Simulation summary

With r2SCAN meta-GGA, we obtain for Ti2Au8Al [Immm] an E_form of -0.30 eV atom⁻¹.
With r2SCAN+rVV10, we obtain for KLiPu2Te4 [Cmcm, orthorhombic] a Bader volume averaged over K sites of 22.8 Å³, a Bader volume averaged over Li sites of 3.7 Å³, a Bader volume averaged over Pu sites of 23.5 Å³ and a Bader volume averaged over Te sites of 48.6 Å³.
Calculations on MnPd2Pt5 [I4/mmm, tetragonal] with r2SCAN meta-GGA yield a rigidity modulus of 76.3 GPa, a Young's modulus (Y) of 206 GPa, a Poisson's ratio of 0.35, a mass density of 17.2 g/cm^3, a bulk modulus under hydrostatic loading of 224 GPa and an A_U of 0.55.
With r2SCAN+U, we obtain for Cu3Mn2O8 [P-1, triclinic] a mean Bader charge on copper atoms of 1.27 e, a mean Bader charge on manganese atoms of 2.00 e and a mean Bader charge on oxygen atoms of -0.98 e.
Calculations on MgMnAu2 [Fm-3m, cubic] with r2SCAN meta-GGA yield a rigidity modulus of 33.8 GPa, a Young's modulus (Y) of 91.6 GPa, a Poisson's ratio of 0.36, a mass density of 11.6 g/cm^3, a bulk modulus under hydrostatic loading of 106 GPa and an A_U of 4.0.
With r2SCAN+rVV10, we obtain for CuS2O5 [C2/c, monoclinic] a m_e* (6° from c*) of 7.1 m0, an electron mass 6° off the a-axis of 16 m0 and a b-axis electron effective mass of 19 m0.
Calculations on Hf2AuIn [P4/mmm, tetragonal] with r2SCAN meta-GGA yield an unsigned quadrupole coupling constant (QCC) of In of 259 MHz and an In NQR frequency ν_NQR (highest line) of 43.2 MHz.
With r2SCAN meta-GGA, we obtain for Ni9Al2Te [P4/mmm, tetragonal] a total magnetic moment per atom of 0.15 μ_B/atom.
With r2SCAN+rVV10, we obtain for Cs2Rb5O2Cl3 [I4/mmm, tetragonal] a Bader volume averaged over Cs sites of 41.9 Å³, a Bader volume averaged over Rb sites of 28.0 Å³, a Bader volume averaged over O sites of 18.7 Å³ and a Bader volume averaged over Cl sites of 41.7 Å³.
With r2SCAN meta-GGA, we obtain for Y3PdSn3Ge2 [P-62m] a mean Bader charge on yttrium atoms of 1.62 e, a mean Bader charge on palladium atoms of -1.00 e, a mean Bader charge on tin atoms of -0.36 e and a mean Bader charge on germanium atoms of -1.39 e.
With r2SCAN+rVV10, we obtain for FrBaAsSe4 [P2_1/m, monoclinic] a NN As–Se separation of 2.29 Å, a NN Ba–Se separation of 3.26 Å and a NN Fr–Se separation of 3.73 Å.
With r2SCAN+rVV10, we obtain for KTa2Te4 [C2/m, monoclinic] a mean Bader charge on potassium atoms of 0.78 e, a mean Bader charge on tantalum atoms of 1.12 e and a mean Bader charge on tellurium atoms of -0.76 e.